Calculations on Sc_{Ta} in TaNbC2 (space group R-3m, #166) (1-in-8 replacement) with r²SCAN yield an energy of substitution of -1.10 eV.
With GGA-PBEsol, we obtain for Zr substituting for Ta in HfTaNb2C4 (space group P4/mmm) (1 in 4) an energy of substitution of -0.64 eV.